[r2SCAN+U+rVV10] TlCaTiCl6 (C2/c, No. 15): effective density of states in the valence band at 300 K = 3.5e+20 cm^-3, VB1–VB2 splitting in the spin channel of the VBM = 0.00 eV, energy offset to the valence-band maximum of the other spin channel = 0.91 eV
[r²SCAN] Bi7Ir3O18 (Cm, No. 8): C44 = 68.5 GPa, C55 = 40.0 GPa, C66 = 33.1 GPa, C15 = 33.6 GPa, C25 = 19.9 GPa, C35 = 7.8 GPa
[r²SCAN] Y4PtTeS2 (P2/m, No. 10): average interband ε₂ between 800 and 2500 nm = 20
[r²SCAN] La3Ag11 (Immm) (remark: metallic, and in good metals electrons carry most of the heat): B/G ratio = 3.91, longitudinal wave speed c_L = 3.47 km/s, shear sound velocity = 1.51 km/s, average acoustic velocity = 1.71 km/s, Debye temperature (Θ_D) = 181 K, lower limit of lattice thermal conductivity = 0.46 W/(m·K)
[HSE06] KHf(CO3)(PO4) (P2_1, No. 4): calculated min. direct gap = 6.84 eV, calculated fundamental gap including spin–orbit effects = 6.84 eV, calculated smallest direct gap including spin–orbit coupling (SOC) = 6.84 eV
[r2SCAN+rVV10] SrAlAs (Pnma, No. 62): ε_2^inter(3 eV) = 14, ε_2^inter(5 eV) = 7.9
[r²SCAN] Na2Ni2MnO6 (C2/m): average spin moment per Ni atom including induced moments = 1.01 Bohr magnetons, average spin moment per Mn atom including induced moments = 2.91 Bohr magnetons
[r²SCAN] CaBi2ZrO6 (R3, No. 146): magnitude of C_Q(Zr) = 30.7 MHz, highest Zr NQR frequency = 9.20 MHz
[r²SCAN] Y3Pd12Ga (P4/mmm, No. 123): lightness (L*) = 77, CIELAB a* (+ red, − green) = -1, yellowness (b*) = -4, CIELAB chroma C* = 4
[r²SCAN] Mn2Cu4InSn (R-3m, No. 166): partial DOS of Mn 3d states at E_F per eV and Mn atom = 0.33, partial DOS of Cu 3d states at E_F per eV and Cu atom = 0.058, partial DOS of In 5s states at E_F per eV and In atom = 0.044, partial DOS of In 5p states at E_F per eV and In atom = 0.30, partial DOS of Sn 5s states at E_F per eV and Sn atom = 0.041, partial DOS of Sn 5p states at E_F per eV and Sn atom = 0.25
[r²SCAN] Hf3GeC2 (P6_3/mmc, No. 194): atomic volume = 14.7 Å^3/atom
[r²SCAN] LiPaGeS4 (Imma, No. 74): atomic volume = 24.2 Å^3/atom
[r²SCAN] CaZn2In (Pmma): ε_2^inter(3 eV) = 11, ε_2^inter(5 eV) = 4.4
[r²SCAN] YRuH5 (Immm): nearest-neighbour bond length d(Ru–H) = 1.68 Å, nearest-neighbour bond length d(Y–H) = 2.42 Å
[r²SCAN] K3PuV2O8 (P-3m1, No. 164): Pu spin moment magnitude (with SOC) = 4.08 Bohr magnetons, net spin magnetic moment including spin–orbit interaction = 4.85 μB per formula unit
[r2SCAN+rVV10] C12H20OS4 (P-1, No. 2): electric field gradient (EFG) V_zz at oxygen nuclei = 15.9 ×10²¹ V/m², oxygen electric field gradient (EFG) asymmetry parameter = 0.43, magnitude of C_Q(O) = 9.86 MHz, highest O NQR frequency = 2.86 MHz
[r2SCAN+U+rVV10] V3(PO4)4 (C2/c, No. 15): atomic volume = 13.7 Å^3/atom
[HSE06] K2SrBr4 (Pbam): calculated min. direct gap = 5.57 eV, calculated fundamental gap including spin–orbit effects = 5.45 eV, calculated smallest direct gap including spin–orbit coupling (SOC) = 5.45 eV
[r2SCAN+U+rVV10] RbMnTiCl6 (C2/c, No. 15): absolute difference between majority- and minority-spin VBM energies = 1.92 eV, CBM offset between the two spin channels = 0.66 eV
[r2SCAN+rVV10] Ba3ThTe7 (Imm2, No. 44): average Bader charge of Ba = 1.40 e, average Bader charge of Th = 2.03 e, average Bader charge of Te = -0.89 e
[r²SCAN] Ba4Sr4Ca3 (C2/m, No. 12): ρ = 2.74 g/cm^3
[r2SCAN+U] Li5VO4 (P-1): calculated electronic band gap = 1.67 eV
[r²SCAN] Heusler Ni2MnGe: volume-normalised absorption cross-section of a small spherical particle in water over 400–700 nm = 16 μm²/μm³, volume-normalised absorption cross-section of a small spherical particle in water over 700–1350 nm = 10 μm²/μm³
[r²SCAN] Pd6Zn2P (P-62m, No. 189): average Bader volume of Pd = 16.0 Å^3, average Bader volume of Zn = 11.3 Å^3, average Bader volume of P = 11.7 Å^3